Calculated properties

DFT (r2SCAN) gives a substitutional aluminum impurity in tungsten in Im3̄m, cubic a ΔV_rel, 216-site supercell of -1.5 Å³, a shortest defect–W distance of 2.77 Å and a Bader charge of the Al defect atom of 1.60 e.
DFT (r2SCAN) gives hydrogen at an interstitial site next to an oxygen dopant on a nitrogen site in boron nitride in F4̄3m, cubic (minimum-energy configuration at every charge state) (remark: not checked against measurements) a defect relaxation volume for q = 0 of 4.7 Å³, a slope of the defect formation energy versus biaxial strain in the (001) plane (tensile positive) for charge state 0 of -181 meV/%, a lowest slope of formation energy vs. tensile strain among defect orientations, uniaxial stress along [110], charge 0 of -125 meV/% and a highest slope of formation energy vs. tensile strain among defect orientations, uniaxial stress along [110], charge 0 of -57 meV/%.